transition-state theory on rev-vdW-DF2//r2SCAN+rVV10 predicts that tetrakis(dimethylamido)hafnium adsorbed on a full inhibitor layer of butylphosphonic acid (bound by BuPO3H2 + OH* → PC4H10O3* + H2O; 5.4 per nm²), less one molecule per cell, on a-Al2O3 (7.2 OH/nm²) (1.11 nm² cell, gas at 10 Pa) (remark: not checked against measurements; one patch of a glass that a learned potential made; the reference layer relaxed to a lower form; the slab has a lower form; with estimated vibrations) has a log10 of the equilibrium fractional coverage by the intact molecule at 250 °C, ignoring reactions of -8.5. rev-vdW-DF2 predicts that H atom transfer from adsorbed CHNH2 to the Si-terminated NbSi2(10-12) surface, leaving CHNH* (remark: the surface itself rearranges) has a N–H distance in the transition state, breaking bond of 1.58 Å, an abs(ν_imag) at the TS, rigid slab of 1201 cm-1, a net adsorbate charge at the transition state from Bader analysis of -1.40 e and a ZPE correction to Ea,fwd of -0.23 eV. r2SCAN gives a B-on-Al substitution complexed with a Li-on-Al substitution (B_Al–Li_Al) in wurtzite AlN (P63mc) (in its lowest form at each charge) (remark: not checked against measurements) a defect relaxation volume for q = 0 of -6.2 Å^3, a biaxial strain coefficient of the formation energy, (001) plane, tensile strain positive, charge state q = 0 of 69 meV/%, a minimum ∂E_form/∂ε over orientations, uniaxial tension along [100] with lateral relaxation, charge state 0 of 9 meV/% and a highest slope of formation energy vs. tensile strain among defect orientations, uniaxial stress along [100], charge 0 of 45 meV/%. PBEsol gives monoclinic (P21/c) ZrO2 with Gd on 6.25% of the cation sites, Sc on 6.25% of the cation sites and compensating vacancies on 3.12% of the O sites (stress-free, one quasi-random Zr28Gd2Sc2O62 cell) (remark: not checked against measurements; a more distorted form of the stress-free polar phase is lower) an energy relative to the polar orthorhombic Pca2_1 phase of -39.5 meV per formula unit. HSE06 on r2SCAN geometries gives a Zn atom (bonded to 5 O at 1.94 to 2.33 Å) in amorphous indium gallium zinc oxide with an atomic ratio of In:Ga:Zn = 5:1:6 (defect-free, quenched sample 1) (remark: such values missed their lab check; a learned potential made the glass) a ⁶⁷Zn quadrupole coupling constant (C_Q) of -21.2 MHz. r2SCAN+rVV10 predicts that a top Hf atom (originally bonded to 5 F and 1 O) carrying 2 CH3 (the surface has 2 F fewer) on amorphous HfO2 with 6.7 F/nm² (1.19 nm² cell) (remark: a state may be metastable; one patch of a glass that a learned potential made; the surface is metastable, as it has a lower form) has a Bader charge on Hf of 2.59 e, a total ligand charge by Bader partitioning of -1.10 e, a displacement of the Hf atom away from the surface of -0.05 Å, a shortest Hf-surface bond distance, d_min of 1.96 Å and a residual coordination number of the Hf atom to the surface of 4. r2SCAN gives Na substituting for W in amorphous WN (mean over sites) (remark: not checked against measurements; a learned potential made the glass; only 2 sites gave a value; sites were chosen for an easy hop of the host's atom) a solute–vacancy binding energy for an adjacent W vacancy (positive = attraction) of -0.07 eV. PBEsol + Boltzmann transport with a constant relaxation time gives fcc Rh (r2SCAN structure) (remark: the same calculation in r2SCAN missed its lab check on Hall coefficients for a constant mean free path) an ordinary low-field Hall coefficient RH at 295 K (negative for electrons) of 0.625 ×10⁻¹⁰ m³/C. CCSD(T)//ωB97X-D3(BJ) predicts that the gas-phase ion-pair formation e⁻ + Al(tBu) → Al⁺ + tBu⁻ + e⁻ (remark: not checked against measurements) has a thermodynamic threshold energy at 0 K of 8.48 eV. RPBE ΔSCF on r2SCAN+rVV10 geometries predicts that a surface Co atom (bonded to 7 Si, and to 2 C of the adsorbate; 0.6 Å below the adsorbate-free surface's top heavy atom) beside intact adsorbed C2H2 on Si-terminated bare CoSi2(111) surface (outermost trilayer Si-Co-Si) (coverage 0.91 per nm²) (remark: its lab check passed, but had no case like this) has a ΔBE(Co 2p3/2) vs. the substrate peak of -0.04 eV. HSE06 gives an As-on-Si substitution complexed with a F-on-O substitution (As_Si–F_O) in low quartz (SiO2) (charge +1, spin 1/2, about C1 symmetry, nucleus: O with 2 Si at 1.61 to 1.63 Å, 3.13 Å from the atom with the most spin) (remark: this charge is never the stable one) a smallest-magnitude principal value of the ¹⁷O hyperfine tensor of -2.73 MHz, a principal component of A(¹⁷O) with the second-largest magnitude of -2.85 MHz, a ¹⁷O A-tensor eigenvalue of largest magnitude of -7.58 MHz and an A_iso^core(¹⁷O) of 1.02 MHz. HSE06 ΔSCF on r2SCAN+rVV10 geometries predicts that a C atom (bonded to 3 H and S) of intact adsorbed MeSH on pristine p(2×2)-reconstructed Si(100) with buckled dimers (coverage 0.85 per nm²) (remark: its lab check passed, but had no case like this; at best metastable, as a reacted form is lower; less sure, as electrons probably drifted into a level that the hole pulls down) has a binding energy Eb of the carbon 1s level with respect to the vacuum level of the surface without adsorbates (calibrated to one measured line) of 290.81 eV. LAK on r2SCAN geometries gives a Ga atom (bonded to 4 O; to 5 O without the defect; 2.31 Å from the defect) at an O vacancy holding one H (charge -1; as H on metal; the missing O was bonded to 1 In, 1 Ga and 1 Zn; nearest metals Zn at 1.6 Å, In at 2.0 Å, Ga at 2.5 Å, Zn at 3.1 Å and Zn at 3.5 Å) in amorphous InGaZnO4 quenched at 270 K/ps (remark: such values missed their lab check; a learned potential made the glass; it may ionize in a larger cell; metals trap two of the electrons, and in HSE06 such forms are almost never as stable as charge +1; includes a lasting rearrangement of the glass) a ⁷¹Ga NMR quadrupolar coupling parameter C_Q of 25.9 MHz. transition-state theory on optB88-vdW//r2SCAN+rVV10 gives HfCl4 adsorbed on a full inhibitor layer of (dimethylamino)dimethyl(octyl)silane (bound by SiMe2(nOct)(NMe2) → SiC12H28N* + ½ H2; 1.3 per nm²) on Cu(111) (clean surface) (1.48 nm² cell) (remark: not checked against measurements; with estimated vibrations) a log10 of the rate coefficient for molecular desorption in s⁻¹ at 150 °C of 11.2, a log10 of the rate coefficient for molecular desorption in s⁻¹ at 250 °C of 12.2 and a log10 of the rate coefficient for molecular desorption in s⁻¹ at 350 °C of 12.9. PBEsol gives Cu at the Σ11 (332)[1-10] symmetric tilt grain boundary in bcc Mo (one solute atom per 0.93 nm²) (remark: only its sign in r2SCAN was checked against measurements) an effect of solute on work of separation, per solute atom, Rice-Wang (positive = cohesion-enhancing, negative = embrittling), ground-state solute site on either fracture surface of -0.43 eV. HSE06+rVV10 on r2SCAN+rVV10 geometries gives single Cu atom on freestanding pristine monolayer GaS (where it lands, in a periodic sheet of 64 atoms) a top filled electronic level, measured from the vacuum level on the side where the atom sits of -4.02 eV and a lowest unoccupied molecular orbital (LUMO) energy with respect to the vacuum on the atom's side of the sheet of -3.53 eV. rev-vdW-DF2 predicts that the reaction Al(C2H5)(Cp)* → Al(Cp)* + C2H5* on Al/Rh-terminated RhAl(110) (remark: this method missed its lab check) has a reaction barrier measured from the adsorbed reactant of 1.10 eV. r2SCAN+rVV10 gives a free-standing rutile (P42/mnm) TiO2(110) slab with 4 cation layers (2×1 cell, with 2 × (O replaced by NH) on each face per 38 Å² cell) (remark: the same calculation in HSE06 missed its lab check; sensitive to the arrangement of H; the k-mesh can miss a band edge) an ionization energy from the bulk VBM averaged over both surfaces of 5.84 eV. rev-vdW-DF2 gives CCHCHCHCC(a) → CCCHCHCC(a) + H(a) on NiAl(110)-Al/Ni (remark: this method missed its lab check) a reaction barrier measured from the adsorbed reactant of 1.02 eV. B3LYP-D4/C-PCM predicts that the second intermediate in the aqueous oxidation of the Ga-As bond of GaCl2(H2O)-AsH2 (a cluster model of GaAs) by Br2 (3 further explicit waters, etchant at 1 mol/L, multistep oxidation; at this point: with the bond whole and no new group other than water on the metal after the oxidant has split) has a distance between the central Ga and the leaving As of 2.486 Å. LAK on r2SCAN geometries gives an O atom (neighbours Ga at 1.87 Å (which has 3 O), Zn at 1.92 Å (4 O), Zn at 2.06 Å (4 O), Zn at 2.19 Å (4 O); 2.81 Å from the defect) at an O vacancy (charge +1; the missing O was bonded to 2 Ga and 1 Zn; nearest metals Ga at 1.6 Å, Zn at 2.0 Å, Ga at 2.9 Å, Zn at 3.0 Å and Ga at 3.4 Å) in amorphous Ga-Zn oxide (Ga:Zn = 1:5) (remark: a learned potential made the glass; this form is never the stable one in HSE06) an atomic s spin population ρs in the PAW sphere of 0.007 electrons and a p component of the local spin magnetization in the PAW sphere of 0.066 electrons. harmonic transition-state theory on RPBE//rev-vdW-DF2 gives H2(ad) → 2 H(ad) on Ir(111) (EtCp precoverage: 2.5 nm⁻²) (1.61 nm² cell) (remark: the saddle is mainly another motion than the bond's breaking) a 300 °C reverse rate constant per site at unit coverages, log10(k/s⁻¹) of 3.0 and a common logarithm of the reaction probability per surface collision from the gas phase at 300 °C, layer blocking not included of -8.5. HSE06 on r2SCAN geometries gives an In atom (with a share of the trapped electrons; neighbours O at 2.08, 2.12, 2.19, 2.20 and 2.34 Å; nearest metal Ga at 3.07 Å; 2.19 Å from the defect) at an O vacancy holding one H (charge -1; as H on metal; the missing O was bonded to 3 In; nearest metals In at 1.5 Å, In at 2.2 Å, Ga at 2.5 Å, In at 2.7 Å and In at 3.5 Å) in amorphous In-Ga-Zn oxide (In:Ga:Zn = 3:1:2) (remark: such values missed their lab check, which had only other elements; a learned potential made the glass; it may ionize in a larger cell; metals trap two of the electrons, and in HSE06 such forms are almost never as stable as charge +1; includes a lasting rearrangement of the glass) a ¹¹⁵In quadrupolar coupling constant C_Q of -301 MHz and an EFG asymmetry parameter η of 0.40. r2SCAN molecular dynamics gives the recoil ejection of N from the surface of clean HfN(100) surface (kick along the outward normal to the N atom, which has 5 N-Hf bonds to the surface and is outermost, 0.82 nm² cell at 0 K, one trajectory after a recoil of 9.171 eV) a local moment μ_N (within atomic spheres, t = 4.86 fs) of 0.00 μB, a local moment μ_N (within atomic spheres, t = 10.07 fs) of 0.00 μB, a local moment μ_N (within atomic spheres, t = 14.99 fs) of 0.00 μB, a local moment μ_N (within atomic spheres, t = 22.26 fs) of 0.36 μB, a local moment μ_N (within atomic spheres, t = 32.68 fs) of 1.36 μB and a local moment μ_N (within atomic spheres, t = 45.15 fs) of 1.61 μB.